- Ir-on-Ir(211) thermal ALD with an Ir(EtCp)(1,5-cyclooctadiene) half-cycle followed by the O3 half-cycle, doses: 10 Pa for 2 s then 100 Pa for 10 s, with 5 s purges, cod: 1,5-cyclooctadiene: a mean-field microkinetic model on rev-vdW-DF2 (worse than guessing on published processes) (remark: this model missed its lab check; every site acts as a step edge in the model; the precursor already loosens a ligand as it lands; the model has no sink for the precursor's carbon, so any that stays limits growth; crowding rests on a rough rule; saturation is unsure, as dense layers rebuild the surface; no growth of Ir, with solid IrO2 favoured; that may be false, as this functional puts deposition too far uphill) net Ir growth per cycle at 100 °C 0.00 atoms/nm², net Ir growth per cycle at 200 °C 0.00 atoms/nm², net Ir growth per cycle at 300 °C -0.012 atoms/nm²
- amorphous HfO2 on an amorphous Al2O3 substrate, O atom (bonded to 1 Al at 1.80 Å and 3 Hf at 2.21 to 2.33 Å; 2.6 Å from the defect's centre; 1.5 Å into the amorphous HfO2 from the interface) at interstitial H (charge -1; 0.1 Å into the amorphous HfO2 from the interface) in a stack: HSE06 ΔSCF (remark: atoms' shifts narrowly missed their lab check; one small model of the interface; includes a wider rearrangement of the stack) XPS binding-energy shift of O 1s from the same atom's defect-free value -0.16 eV
- Ni atom inserted into amorphous MgAl2O4, average of the lowest-energy sites of the cells: r²SCAN (remark: not checked against measurements; a learned potential made the glass; charge or spin leaves the guest in some cells; inside a band) (3+/2+) charge transition level above the VBM -0.51 eV
- ordered Hf0.5Zr0.5O2 (Pc), germanium atom occupying a hafnium lattice site (Ge_Hf), total spin moment of 1 μB in the +1 charge state and 0 μB in the 0 charge state: r²SCAN (remark: such values missed their lab check) effective harmonic phonon energy of the q = +1 potential energy curve in the +1/0 configuration coordinate diagram 24 meV, ΔE_rel at q = 0, initial geometry q = +1 1.20 eV, Huang–Rhys factor on the q = 0 potential energy surface, starting from the q = +1 structure 32, effective harmonic phonon energy of the q = 0 potential energy curve in the +1/0 configuration coordinate diagram 32 meV, spectral width of the emission at T = 0 K (e⁻ capture, initial q = +1) 0.56 eV